| Formula | Space group | Theory | Remark | Energy of mixing ΔE_mix (reference states: BaZnOSe and BaCdOSe, both in space group Pm) [meV per atom] |
|---|---|---|---|---|
| CdZnBa2O2Se2 | Pm, no. 6 | PW91 | doubtful: it includes the strain energy of another functional's geometry | 8.723 |